Simulation summary

Within LDA, InAl3C3 (space group P-6m2) is found to have a mean atomic volume of 13.2 Å^3/atom.
Tb5NiBi3 (space group P-62m) was studied in PBE, where its mean atomic volume equals 27.1 Å^3/atom.
Ti2SnSiO8 (space group Pmmm) was studied in PBEsol, where its mean atomic volume equals 10.3 Å^3/atom.
SnSi7C8 (space group P3m1) was studied in PET-OMat-S (machine-learned potential), where its mean atomic volume equals 11.2 Å^3/atom.
CdGeSTe (space group R3m) was studied in r²SCAN, where its mean atomic volume equals 25.4 Å^3/atom.
Within PBEsol, ordered MgSe0.25Te0.75 (space group P-4m2) (under biaxial strain of +1.5% in the (100) plane) is found to have a mean atomic volume of 31.9 Å^3/atom.
Within PET-OMat-S (machine-learned potential), TaW6Mo (space group R-3m) is found to have a mean atomic volume of 16.3 Å^3/atom.
In2BiSbS4 (space group C2/m) was studied in PBEsol, where its mean atomic volume equals 24.2 Å^3/atom.